First-principles data

## amorphous In-Ga-Zn oxide (In:Ga:Zn = 1:2:1), O atom (neighbours Ga at 1.89 Å (which has 5 O), Zn at 2.04 Å (4 O), In at 2.19 Å (6 O), In at 2.32 Å (7 O)), defect-free, quenched sample 7, 1 eV broadening, energy scale calibrated to ZnO's measured peak
LAK with a full core hole on r2SCAN geometries results
remark: such values missed their lab check; a learned potential made the glass
onset of the O K-edge absorption (where the cross-section reaches 0.25 Mb): 531.77 eV
centroid of the O K-edge absorption (over 528 to 548 eV): 538.59 eV
peak energy of the O K-edge absorption (1st of 4 peaks): 535.6 eV
peak energy of the O K-edge absorption (2nd of 4 peaks): 538.7 eV
peak energy of the O K-edge absorption (3rd of 4 peaks): 542.2 eV
peak energy of the O K-edge absorption (4th of 4 peaks): 545.5 eV

## non-crystalline SnO2, one He atom, at one cell's bottleneck, in a ring of 5 Sn and 5 O atoms, centred 1.83 Å from the nearest atom of the undisturbed glass, closest contact He to O 2.13 Å
r2SCAN on r2SCAN+rVV10 geometries results
remark: not checked against measurements; a learned potential made the glass
barrier to permeation (highest point of the easiest path through the glass, relative to the free gas): 1.14 eV
barrier to diffusion (highest point of the easiest path through the glass, relative to the lowest site): 0.96 eV

## amorphous oxide with a metal composition of In:Ga:Zn = 10:1:1, In atom (bonded to 6 O; 3.49 Å from the defect) at interstitial H (charge -1; as H on metal; nearest metals In at 1.8 Å, Zn at 2.7 Å, In at 2.9 Å, In at 3.3 Å and Ga at 3.3 Å)
HSE06 on r2SCAN geometries results
remark: such values missed their lab check, which had only other elements; a learned potential made the glass; the structure isn't a minimum in HSE06; usually not the lowest form at this charge
quadrupole coupling C_Q of ¹¹⁵In: -416 MHz

## amorphous In-Ga oxide (In:Ga = 2:1), Ga atom (bonded to 4 O; 3.78 Å from the defect) at an O vacancy (charge +2; the missing O was bonded to 4 In; nearest metals In at 2.3 Å, In at 2.4 Å, In at 2.5 Å, In at 2.8 Å and In at 3.0 Å)
DFT (r2SCAN) results
remark: not checked against measurements; a learned potential made the glass; without the cell's charged background, about 0.2 eV higher per unit of positive charge; with the core hole its sign may differ
initial-state Ga 1s binding-energy shift (relative to its element's mean in the defect-free film): -0.21 eV
initial-state Ga 1s binding-energy shift (relative to the same atom without the defect): 0.17 eV